Computed values

formula  symmetry  theory  result
CaNbWO6  Pc, #7  r²SCAN+U shifted to the HSE06 gap  static refractive index n(0) 2.49; ε_inf 6.18; refractive index at 589 nm 2.25; double refraction at long wavelengths 0.092; double refraction for 589 nm light 0.370; photon energy hν at the 1 per micron onset of direct absorption 1.33 eV
Sr5Ga2Ge  I4/mcm, #140  r2SCAN meta-GGA  elastic constant C11 41.5 GPa; elastic constant C12 24.6 GPa; elastic constant C13 20.6 GPa; elastic constant C33 40.3 GPa; elastic constant C44 19.8 GPa; elastic constant C66 23.2 GPa
Ba4N2IBr  R-3m, #166  r²SCAN+rVV10  electron band mass 0.57 m0
CsKPaBr6  P-31c, #163  r²SCAN+rVV10  calculated band gap E_g 1.29 eV